DFT results

We ran PET-OMat-S (machine-learned potential) on B2FeNi (Amm2, orthorhombic) and found that its E_form is -0.3 eV atom⁻¹.

When Ga2SbAs (P-4m2) (2 + 2 superlattice) is calculated with DFT (PBEsol), the crystal density is 5.461 g/cc, the mean nearest-neighbour (NN) spacing is 2.536 Å, the lattice constant a is 4.173 Å, the c-axis length is 11.74 Å, the average distance from Sb to its 4 nearest neighbors is 2.613 Å and the average distance from As to its 4 nearest neighbors is 2.492 Å.

When TaNbSeSTe2 (P3m1) (2 + 2 superlattice) is calculated with rev-vdW-DF2, the mean atomic volume is 24 Å³/atom.

When Mg2S2SeTeZn2 (Pm, monoclinic) (1 + 1 superlattice) is calculated with PET-MAD-S 1.6 (machine-learned potential), the mean atomic volume is 24 Å³/atom.

When GePd2Si (Pmc21, orthorhombic) (1 + 1 superlattice) is calculated with DFT (PBEsol), the average distance from Si to its 8 nearest neighbors is 2.612 Å.

When AlInN4ScY (Cm, monoclinic) (1 + 1 superlattice) is calculated with DFT (r2SCAN), the hole effective mass (harmonic mean over directions) is 0.682 m0.

We ran DFT (PBE) on NNb (I41md, tetragonal) and found that its electron effective mass is 0.50 m0.

When MoN2Zr (P-6m2, hexagonal) is calculated with DFT (PBE), the E_form is -0.9 eV atom⁻¹.

When a free-standing 2D crystal of GaInSe2 (two layers, parallel, Se over In) is calculated with SevenNet-0+D3(BJ) (machine-learned potential), the interlayer binding energy E_b of the two sheets is 0.292 J/m^2.

When a sheet of HfSTe (two layers, parallel, S over Hf) is calculated with DFT (PBE) (remark: doubtful), the electron affinity χ is 4.7 eV.

When a sheet of BiSbSeTe2 (two layers, parallel, Te over Se) is calculated with r²SCAN+rVV10 (remark: doubtful), the valence band maximum below the vacuum level is 5.1 eV.

When Al2Ga2S3Se3 (P1, triclinic) (1 + 1 superlattice) is calculated with WC (remark: doubtful), the hole effective mass (harmonic mean over directions) is 0.766 m0.

We ran PET-OMat-S (machine-learned potential) on Al2BaPt2Sr (Pmm2, orthorhombic) (1 + 1 superlattice) and found that its bulk modulus B is 51 GPa.

When a free-standing 2D crystal of S2Ta (two layers, turned 180°, S over a hollow) is calculated with DFT (LDA), the DOS within ~0.2 eV of E_F is 0.726 states/eV per atom and the interlayer binding energy E_b of the two sheets is 0.281 J/m^2.

When NbO8TaY2 (P-4m2, tetragonal) (2 + 2 superlattice) is calculated with SevenNet-0 (machine-learned potential), the mean atomic volume is 15 Å³/atom.

When KLiTe (P4/nmm, tetragonal) is calculated with DFT (LDA) (remark: doubtful: it includes the strain energy of another functional's geometry), the E_form is -1.1 eV atom⁻¹.